Computed values

ZrSnS4, atomically thin sheet, uniaxially strained in-plane by +1.5%, normal to a shortest lattice vector; PET-MAD-S 1.6+D3(BJ) (machine-learned potential); energy relative to the unstrained cell: 1.513 meV/atom; uniaxial stress, positive in tension: 0.854 N/m
monoclinic Ti3VO8 (Cm); DFT (PBEsol); lowest optical phonon at the zone centre (negative if imaginary): 129.1 cm⁻¹